{"compound": "PaIBr3", "space_group": "#12", "method": "r²SCAN+rVV10", "unsigned on-site spin magnetic moment (Pa, w/ SOC) [μ_B]": 0.88}
{"compound": "HfRhPt6", "space_group": "P4/mmm", "method": "r2SCAN meta-GGA", "unsigned on-site spin magnetic moment (Rh, w/ SOC) [μ_B]": 0.83, "unsigned on-site spin magnetic moment (Pt, w/ SOC) [μ_B]": 0.13, "total spin magnetization with SOC [μB per formula unit]": 1.54}
{"compound": "V2RhIr3", "space_group": "Cmmm", "method": "r2SCAN meta-GGA", "unsigned on-site spin magnetic moment (V, w/ SOC) [μ_B]": 0.52, "total spin magnetization with SOC [μB per formula unit]": 0.79}
{"compound": "Cs2OsBr5Cl", "space_group": "#107", "method": "r²SCAN+rVV10", "unsigned on-site spin magnetic moment (Os, w/ SOC) [μ_B]": 1.05}
{"compound": "CsNp(PO4)2", "space_group": "#147", "method": "r²SCAN+U", "unsigned on-site spin magnetic moment (Np, w/ SOC) [μ_B]": 1.74, "total spin magnetization with SOC [μB per formula unit]": 1.90}
{"compound": "CrCoIr2", "space_group": "#63", "method": "r2SCAN meta-GGA", "unsigned on-site spin magnetic moment (Cr, w/ SOC) [μ_B]": 2.51, "unsigned on-site spin magnetic moment (Co, w/ SOC) [μ_B]": 1.98, "unsigned on-site spin magnetic moment (Ir, w/ SOC) [μ_B]": 0.53, "total spin magnetization with SOC [μB per formula unit]": 0.32}
{"compound": "Ba3In2PaO9", "space_group": "P-3m1", "method": "r2SCAN meta-GGA", "unsigned on-site spin magnetic moment (O, w/ SOC) [μ_B]": 0.08, "total spin magnetization with SOC [μB per formula unit]": 0.76}
{"compound": "K3BiPu2O9", "space_group": "Cm", "method": "r2SCAN meta-GGA", "unsigned on-site spin magnetic moment (Pu, w/ SOC) [μ_B]": 1.71}
{"compound": "UPu6O12", "space_group": "#148", "method": "r²SCAN+U", "unsigned on-site spin magnetic moment (U, w/ SOC) [μ_B]": 0.93, "total spin magnetization with SOC [μB per formula unit]": 29.07}
{"compound": "Mg2PtGaO6", "space_group": "#146", "method": "r2SCAN meta-GGA", "unsigned on-site spin magnetic moment (Pt, w/ SOC) [μ_B]": 0.00, "total spin magnetization with SOC [μB per formula unit]": 0.00}
{"compound": "RbNiSbF6", "space_group": "#143", "method": "r²SCAN+U", "unsigned on-site spin magnetic moment (Ni, w/ SOC) [μ_B]": 1.73, "total spin magnetization with SOC [μB per formula unit]": 2.00}
{"compound": "Tl2MnV2Te6", "space_group": "#12", "method": "r²SCAN+rVV10", "unsigned on-site spin magnetic moment (Mn, w/ SOC) [μ_B]": 3.86, "unsigned on-site spin magnetic moment (V, w/ SOC) [μ_B]": 2.11, "unsigned on-site spin magnetic moment (Te, w/ SOC) [μ_B]": 0.15, "total spin magnetization with SOC [μB per formula unit]": 7.39}
{"compound": "Na2CeUTe4", "space_group": "P2/m", "method": "r²SCAN+rVV10", "unsigned on-site spin magnetic moment (Ce, w/ SOC) [μ_B]": 1.05, "unsigned on-site spin magnetic moment (U, w/ SOC) [μ_B]": 2.63}
{"compound": "Yb2RuOsO6", "space_group": "C2/m", "method": "r2SCAN meta-GGA", "unsigned on-site spin magnetic moment (Yb, w/ SOC) [μ_B]": 0.46, "unsigned on-site spin magnetic moment (Ru, w/ SOC) [μ_B]": 0.49, "unsigned on-site spin magnetic moment (Os, w/ SOC) [μ_B]": 0.93, "total spin magnetization with SOC [μB per formula unit]": 3.61}
{"compound": "Fr2AgF6", "space_group": "#139", "method": "r2SCAN meta-GGA", "unsigned on-site spin magnetic moment (Ag, w/ SOC) [μ_B]": 0.38}
{"compound": "Ca2PaPuAs4", "space_group": "#10", "method": "r²SCAN+rVV10", "unsigned on-site spin magnetic moment (Pu, w/ SOC) [μ_B]": 4.54, "total spin magnetization with SOC [μB per formula unit]": 4.81}